Computed values

Q: What does harmonic transition-state theory on RPBE//rev-vdW-DF2 give for the decomposition of adsorbed SiCl4 to adsorbed SiCl3 and adsorbed Cl on silicon-terminated tetragonal MoSi2(112) with 16.9 extra silicon atoms preadsorbed per square nanometer (1.24 nm² cell) (remark: the surface itself rearranges; the layer rearranges into a lower form than its reference; the layer has a lower arrangement that the search missed; counts from the reactant's rearranged layer; DFT didn't follow the whole path; may be too fast, as any rise to the separated fragments isn't counted; the reactant is unbound in this method, so this means little)?
A: The log10 of the forward rate constant in s⁻¹ (200 °C) is 9.2, the log10 of the forward rate constant in s⁻¹ (300 °C) is 9.7 and the log10 of the forward rate constant in s⁻¹ (400 °C) is 10.1.

Q: What does LDA give for untwisted (0°) bilayer GaSe under in-plane interlayer translation from AbbA BccB to AbbA CaaC (under a vertical pressure of 2 GPa, sites lettered from the bottom, anions in capitals) (remark: not checked against measurements)?
A: The 2D elastic constant C11 of one layer is 80.8 N/m and the 2D elastic constant C12 of one layer is 19.1 N/m.

Q: What does r2SCAN+rVV10 give for the reaction Si-N + CH3OH → Si-OCH3 + H-N of one molecule with one Si-N bond in amorphous SiOCN with 11% H (modelled as Si40O40N18C10H14) (at one 1.75 Å bond picked for a low product, with the attacked Si bonded to 2 O and 2 N, and the leaving N to 3 Si at angles of 125° and 126° to the bond) (remark: this method missed its lab check on reaction energies; the glass is a bond-switching model)?
A: The reaction energy (from the free gas and the empty glass, negative if favourable) is -1.50 eV.

Q: What does PBE0-D3(BJ)/SMD//B3LYP-D4 give for the aqueous cleavage of the Si-N bond of Si(OH)3-NHSiH3 (a cluster model of silicon nitride) by acid hydrolysis with H3O⁺ (6 further explicit waters, etchant at 1 mol/L, associative path) (remark: this method missed its lab check)?
A: The Gibbs energy of the reactant complex relative to the separated reactants (25 °C) is 9.7 kJ/mol, the Gibbs energy of the first transition state relative to the separated reactants (Si-O forms, 25 °C) is 40.8 kJ/mol, the Gibbs energy of the intermediate relative to the separated reactants (adduct, 25 °C) is 19.5 kJ/mol, the Gibbs energy of the second transition state relative to the separated reactants (Si-N breaks and H transfer, 25 °C) is 35.0 kJ/mol and the Gibbs energy of the product complex relative to the separated reactants (25 °C) is -42.0 kJ/mol.

Q: What does r²SCAN give for vanadium substituting for Ti in AlTi2N in P63/mmc (remark: not checked against measurements)?
A: The solution energy (against bulk V and bulk Ti) is 0.84 eV.

Task: estimate the r²SCAN result for a Be–Sc defect pair (Be_Si–Sc_Si) in 4H-SiC (4H polytype, charge -1, on the Si site with 4 C at 1.88 to 1.89 Å) (remark: such values missed their lab check; HSE06 may give another structure).
Answer: initial-state Si 2p binding-energy shift from the perfect crystal (one atom 4.0 Å from the defect's centre) -0.57 eV

Q: What does r2SCAN on HSE06 geometries give for a Mg–Si defect pair (Mg_Hf–Si_Hf) in ZrHfO4 in Pc (polar orthorhombic phase, Hf and Zr in alternate (001) planes, charge -1, spin 1/2, about C1 symmetry, nucleus: Hf with 7 O at 2.04 to 2.20 Å, 2.04 Å from the atom with the most spin) (remark: this charge is never the stable one; the isotropic part lacks core polarization)?
A: The isotropic ¹⁷⁷Hf hyperfine coupling a is -25.5 MHz and the axial ¹⁷⁷Hf hyperfine coupling b (A∥ = a + 2b) is 0.55 MHz.

Task: estimate the harmonic transition-state theory on optB88-vdW//rev-vdW-DF2 result for the reaction Ir(hfac)(CO)2* → Ir(hfac)(CO)* + CO* on Ir(111) precovered with 4.3 C2H5 per nm² (1.61 nm² cell, hfac: hexafluoroacetylacetonate) (remark: the same calculation in rev-vdW-DF2 missed its lab check on clean surfaces' barriers; any barrier to entering the layer is left out; may be too fast, as any rise to the separated fragments isn't counted).
Answer: log10 of the reaction probability per collision from the gas (300 °C, if the layer doesn't block it) 0.0

Q: What does HSE give for an O vacancy near the HfO2/Ga-terminated GaAs(001) interface (5.7 Å into the amorphous HfO2 from interface 2, the lower cation-terminated (001) face of GaAs against HfO2, at a site bonded to 3 Hf, Fermi level at the VBM of GaAs, against O2 molecules) (remark: one site in one model; includes a wider rearrangement of the stack; the defect moves or rebonds away from this site; a lower structure may be missing; not checked against measurements)?
A: The formation energy (charge +2) is 1.40 eV.

Task: estimate the HSE result for Si on Hf's site next to Ti on Hf's site in HfSiO4 in I41/amd (charge -1, spin 1/2, about Cs symmetry, nucleus: Si with 4 O at 1.63 to 1.65 Å, 3.12 Å from the atom with the most spin).
Answer: net spin on the atom (in its Voronoi cell) 0.001 electrons, net s spin on the atom (in its PAW sphere) 0.001 electrons and net p spin on the atom (in its PAW sphere) 0.001 electrons

Task: estimate the RPBE//r2SCAN+rVV10 result for the etch step (*Si)2(*SiH)SiH + CF3(g) → (*Si)2(*SiH)Si• + CHF3(g) (CF3• taking H) on (2×1)-reconstructed Si(100) surface with each dimer atom capped by a single H (1.18 nm² cell) (remark: r2SCAN+rVV10 missed its lab check on barriers; semilocal DFT tends to lower or remove radicals' barriers).
Answer: activation barrier (from the adsorbed state) 0.03 eV, transition-state energy (relative to the separated reactants) 0.18 eV, reverse barrier (from the adsorbed products) 1.19 eV and overall barrier (largest rise from any state to a later one, desorption included) 0.18 eV

Task: estimate the r2SCAN with HSE06 band edges result for Ca substituting for Ge (Ca_Ge) in zinc-blende GeSi.
Answer: highest stable charge 1 e